According to r²SCAN, Co on the Al site in a-Al₀.₅N₀.₅ (mean over sites, Fermi level at the valence band's top, against fcc Co and fcc Al) (remark: the same calculation in HSE06 failed its lab check in oxides; a learned potential made the glass) has a defect formation energy (q = 0) of 4.25 eV, a defect formation energy (q = -1) of 5.27 eV and a defect formation energy (q = -2) of 8.12 eV.

At the r²SCAN level, an interstitial C atom in a-Ti₀.₃₃₃₃O₀.₆₆₆₇ (mean over sites, Fermi level at the valence band's top, against graphite) (remark: the same calculation in HSE06 failed its lab check; a learned potential made the glass) shows a defect formation energy (q = -1) of 6.25 eV and a defect formation energy (q = -2) of 9.22 eV.